carbon in Fd-3m, substitutional silver atom (Ag_C), charge +2, spin 1/2, about C3v symmetry, nucleus: Ag with 12 C at 1.89 to 2.56 Å, part of the defect, 1.89 Å from the atom with the most spin
functional: DD-PBE0 on HSE06 geometries
remark: transition-metal guests' couplings missed their lab check; the orbital term is left out, and may be large
anisotropic ¹⁰⁷Ag hyperfine constant b (A∥ = a + 2b): -36.4 MHz

diamond cubic silicon, interstitial hydrogen paired with a substitutional silver atom (H_i–Ag_Si), charge 0, spin 1, about C3v symmetry, nucleus: Ag with 1 H at 1.96 Å and 3 Si at 2.43 to 2.44 Å, part of the defect, 2.43 Å from the atom with the most spin
functional: DD-PBE0 on HSE06 geometries
remark: transition-metal guests' couplings missed their lab check; not fully relaxed; the orbital term is left out, and may be large
anisotropic ¹⁰⁷Ag hyperfine constant b (A∥ = a + 2b): 9.59 MHz